Computed values

r2SCAN+rVV10 run on Si₄₄N₆₂H₂₆ model of a-SiN:H with 20% hydrogen content, one Xe atom, TS, bottleneck of a single cell, ring of 8 Si + 8 N, center 1.27 Å from nearest unperturbed host atom, min. contact Xe–H 2.46 Å (remark: the glass is a bond-switching model) finished: harmonic wavenumber of the guest with the glass held still (highest mode) = 210 cm-1, harmonic wavenumber of the guest with the glass held still (2nd highest mode) = 140 cm-1
r2SCAN + T-matrix and Boltzmann transport run on zinc-blende GeSi in F-43m, Zr on Si's site, ordered model, neutral, Zr relaxed off the site, 1e20 defects/cm³, 300 K, relaxation-time approximation (remark: this method missed its lab check; the real, disordered material conducts heat much less well) finished: phonon frequency (below which 50% of the heat is carried) = 1.2 THz, phonon mean free path (below which 50% of the heat is carried) = 920 nm
r2SCAN+rVV10 run on polar orthorhombic (Pca21) Hf0.5Zr0.5O2 with Ce on 6.25% of the cation sites, (001) film at +2% biaxial strain, one quasi-random Hf15Zr15Ce2O64 cell, uniform polarization reversal with oxygen crossing the cation planes, through Pbcm finished: mean travel of the anions relative to the cations = 0.745 Å, effective charge of an anion over its travel = -2.10 e
DFT (r2SCAN) run on indium zinc oxide (amorphous, 1 In per 2 Zn), O atom (neighbours Zn at 1.95 Å (which has 4 O), In at 2.02 Å (5 O), In at 2.04 Å (4 O); 2.39 Å from the defect) at an O vacancy (charge +2; the missing O was bonded to 3 In and 1 Zn; nearest metals In at 2.3 Å, Zn at 2.5 Å, In at 2.7 Å, In at 3.2 Å and In at 3.3 Å) (remark: not checked against measurements; a learned potential made the glass; without the cell's charged background, about 0.2 eV higher per unit of positive charge; with the core hole its sign may differ) finished: initial-state O 1s binding-energy shift (relative to its element's mean in the defect-free film) = 0.18 eV, initial-state O 1s binding-energy shift (relative to the same atom without the defect) = 0.64 eV
r2SCAN+rVV10 run on monoclinic (P21/c) ZrO2 with Ce on 6.25% of the cation sites, clamped to the polar phase's (001) plane at +2% biaxial strain, in its own lowest orientation, one quasi-random Zr30Ce2O64 cell finished: mean Born effective charge of Ce = 5.49 e, mean Born effective charge of Zr = 5.33 e, mean Born effective charge of O = -2.67 e
transition-state theory with Eckart tunneling on r2SCAN-D4//ωB97X-D3(BJ) run on gas-phase conversion of MoO₂Br₂ to MoO₂BrCl via protonolysis by HCl with release of HBr (remark: the same calculation in ωB97M-V missed its lab check on rates) finished: log10 of the rate constant in cm³ molecule⁻¹ s⁻¹ (100 °C, high-pressure limit) = -19.8, log10 of the rate constant in cm³ molecule⁻¹ s⁻¹ (200 °C, high-pressure limit) = -18.4, log10 of the rate constant in cm³ molecule⁻¹ s⁻¹ (300 °C, high-pressure limit) = -17.4, log10 of the rate constant in cm³ molecule⁻¹ s⁻¹ (400 °C, high-pressure limit) = -16.8
HSE06-D3(BJ)//r2SCAN+rVV10 run on amorphous SiO2 with 4.1 OH per nm², inhibitor layer of aniline (bound by aniline + OH* → C6H6N* + H2O), 1.45 nm² cell (remark: r2SCAN+rVV10 missed its lab check on layers' densities and losses; one patch of a glass that a learned potential made; the full layer is unfavourable at 200 °C and 100 Pa; the slab has a lower form; this layer may not form) finished: reaction energy per added molecule (from 2.8 to 3.4 per nm²) = 0.17 eV, reaction energy per added molecule (from 3.4 to 4.1 per nm²) = 0.69 eV
hybrid DFT (HSE06) run on Re_Mo in free-standing monolayer 2H-MoS₂ under 2% biaxial compressive strain (remark: such sites, shapes and spins missed their lab check) finished: net spin moment (charge +1) = 0.0 μB, distance from the Re atom to its nearest neighbour, S (charge +1) = 2.36 Å, Bader charge of the Re atom (charge +1) = 1.01 e, net spin moment (charge 0) = 1 μB, distance from the Re atom to its nearest neighbour, S (charge 0) = 2.34 Å, Bader charge of the Re atom (charge 0) = 1.02 e
r2SCAN+rVV10 run on Ni6/Cu(100), lowest-energy structure found, unreacted with the surface (remark: this method missed its lab check; a larger cell may hold a lower, longer shape) finished: energy to split into adsorbed clusters of 4 and 2 atoms = 0.95 eV
r2SCAN on r2SCAN+rVV10 geometries run on surface-fluorinated monoclinic HfO₂(001) bearing 7.6 bridging fluorine atoms per square nanometer, C atom (in C3H9Si; bonded to 3 H and Si; C-Si 1.87 Å) of reacted SiMe3Cl (split into C3H9Si (on O) and Cl (on Hf)), θ = 0.95 nm⁻² (remark: one of several forms of this termination; the surface is metastable, as it has a lower form; other products may be lower) finished: Bader charge of C (ground state) = -0.72 e, Bader charge of C (with the core hole, counting its charge) = -1.40 e, adsorbate's gain of Bader electrons with the core hole (which overstates the charge transfer) = 0.12
RPBE run on TiSi in Pnma, interstitial F (remark: not checked against measurements) finished: formation energy relative to that of F's most stable site (extreme Ti-rich limit, where a native defect costs no energy) = 2.80 eV, formation energy relative to that of F's most stable site (extreme Si-rich limit, where a native defect costs no energy) = 0.88 eV, formation energy relative to that of F's most stable site (chemical potentials midway between their two extremes) = 1.20 eV
PBEsol on HSE06 geometries run on Ge, V_Ge-V_Ge, at the measured lattice, charge -1, spin 1/2, about Cs symmetry, nucleus: Ge with 3 Ge at 2.47 to 2.49 Å, 4.39 Å from the atom with the most spin (remark: this charge is never the stable one; another electronic state than HSE06's; may be spin-contaminated) finished: net spin on the atom (in its Voronoi cell) = 0.000 electrons
DFT (r2SCAN) run on Cl in place of Sc at the Σ11 (113)[1-10] symmetric tilt boundary of an L1_2 Al₃Sc bicrystal, on a Sc site at a distance of 1.5 Å from the grain boundary plane, 1 solute atom per 1.11 nm² of boundary (remark: not checked against measurements) finished: segregation energy from a substitutional site in bulk Al3Sc (negative if bound) = -1.71 eV
DFT (LDA) run on Ca/Si co-substituted wurtzite AlN with cation-site fractions of 16.7% Ca and 16.7% Si, single-domain, fully relaxed Al₃₂Ca₈Si₈N₄₈ supercell, one special quasi-random structure (remark: not checked against measurements) finished: elastic constant C11 = 308 GPa, elastic constant C12 = 133 GPa, elastic constant C13 = 108 GPa, elastic constant C33 = 292 GPa, elastic constant C44 = 89 GPa
harmonic transition-state theory on r2SCAN+rVV10//rev-vdW-DF2 run on reaction C6H6* → cyclo[CCHCHCHCHCH]* + H* on Al-terminated Al3Ti(110) (remark: the same calculation in rev-vdW-DF2 missed its lab check on barriers) finished: log10 of the forward rate constant in s⁻¹ (200 °C) = -1.1, log10 of the forward rate constant in s⁻¹ (300 °C) = 1.3, log10 of the forward rate constant in s⁻¹ (400 °C) = 2.9, log10 of the backward rate constant in s⁻¹ (300 °C, per site at unit coverages) = 4.7, log10 of the reaction probability per collision from the gas (300 °C) = -9.7
RPBE//r2SCAN+rVV10 run on β-Si₃N₄(0001) surface with 6.0 NH₂ and 6.0 NH groups per nm², etch step (*N)2SiF2 + H2O(g) → (*N)SiF2(OH) + *NH (H2O breaking the Si-N back bond; once the site has reacted with 1 HF; the site also has a dative bond to *NH2), 1.50 nm² slab cell (remark: not checked against measurements; other bonds change too) finished: reaction energy (from the separated reactants to the product, at the best site found) = -0.98 eV
optB88-vdW//r2SCAN+rVV10 run on bare TiN(100), MoCl5 adsorbed on a full inhibitor layer of 3-hexyne (bound by hexyne → C6H9* + ½ H2; 2.8 per nm²), less one molecule per cell,, 1.78 nm² cell (remark: not checked against measurements; its electronic state is in doubt) finished: molecular adsorption energy (negative if bound) = -4.77 eV
LAK run on Sc₂Ru₁₂P₇ in P-6, structure optimized with r2SCAN finished: ballistic conductance per area (across the (0001) plane) = 0.408 ×10¹⁵ S/m², ballistic conductance per area (across the (10-10) plane) = 0.181 ×10¹⁵ S/m², ballistic conductance per area (across the (11-20) plane) = 0.182 ×10¹⁵ S/m², ballistic conductance per area (across the (10-11) plane) = 0.379 ×10¹⁵ S/m²
HISS run on dangling bond of Si3≡Si• type near the Si(001)/HfSiO₄ interface, 0.6 Å into the Si from interface 1, the upper (001) face of Si against HfSiO4, total charge 0, reaction: Si• + H2O → Si-OH + H (remark: one path at one site in one model; the released atom ends up bonded, not free; an end point may not be fully relaxed; the path dips below its end; the products have a lower arrangement; not checked against measurements) finished: energy of the final state relative to the neutral dangling bond alone and H2O in the gas = 0.21 eV
PBEsol ΔSCF on r2SCAN+rVV10 geometries run on pristine NiSi(010) in the Pnma setting with b as the smallest lattice parameter, Cl atom (bonded to Al, and to Ni of the surface) of intact adsorbed AlCl3, θ = 0.89 nm⁻² (remark: not checked against measurements; the thin slab distorts; the surface is metastable, as it has a lower form) finished: core-level Cl 2p3/2 binding-energy shift (relative to Cl bonded to Al in gaseous AlCl3, after adding the adsorbate-free surface's work function) = -2.70 eV
ωB97M-V/SMD//B3LYP-D4 run on Si-O bond breaking (silylated oxide or low-k film cluster: Si(CH₃)₃-OSi(OH)₃, etching species: H₂PO₄⁻, solvent: water), 3 additional explicit water molecules, 1 M etchant, direct pathway without adduct formation (remark: this method missed its lab check) finished: Gibbs energy barrier at 25 °C (largest rise from the reactants or any minimum reached first) = 113.7 kJ/mol, log10 of the Eyring rate per bond in s⁻¹ (25 °C, 1 mol/L of etchant) = -7.1, log10 of the second-order Eyring rate constant per bond in L mol⁻¹ s⁻¹ (25 °C, dilute limit) = -7.1
ωB97M-V/SMD//B3LYP-D4 run on reaction in which water breaks the Si-Cl bond of aqueous SiCl₃-Cl, 3 additional explicit water molecules, pure water, associative mechanism (remark: this method missed its lab check) finished: electronic energy of the reactant complex relative to the separated reactants = -13.8 kJ/mol, electronic energy of the first transition state relative to the separated reactants (Si-O forms) = 0.4 kJ/mol, electronic energy of the first intermediate relative to the separated reactants (adduct) = -30.5 kJ/mol, electronic energy of the second transition state relative to the separated reactants (H transfer) = -22.2 kJ/mol, electronic energy of the second intermediate relative to the separated reactants (adduct) = -45.3 kJ/mol, electronic energy of the third transition state relative to the separated reactants (Si-Cl breaks) = -45.1 kJ/mol
HSE06 ΔSCF run on amorphous HfO₂ film on amorphous InGaZn₄O₇, Zn atom (bonded to 4 O at 1.90 to 2.04 Å; 2.5 Å from the defect's centre; 2.0 Å into the amorphous InGaZn4O7 from the interface) at an O vacancy with added 2 H (charge +2; 0.1 Å into the amorphous InGaZn4O7 from the interface) in a stack (remark: atoms' shifts narrowly missed their lab check; one small model of the interface; includes a wider rearrangement of the stack) finished: core-level Zn 2p binding-energy shift (relative to the same atom without the defect) = 0.45 eV
LAK on r2SCAN geometries run on amorphous In-Ga-Zn-O (In:Ga:Zn = 1:3:6), O atom (bonded to 1 Ga and 2 Zn; 2.99 Å from the defect) at an O vacancy (charge +2; the missing O was bonded to 1 In and 2 Zn; nearest metals In at 2.3 Å, Zn at 2.6 Å, Zn at 2.9 Å, Zn at 2.9 Å and Zn at 3.1 Å) (remark: such values missed their lab check; a learned potential made the glass) finished: quadrupole coupling C_Q of ¹⁷O = 5.17 MHz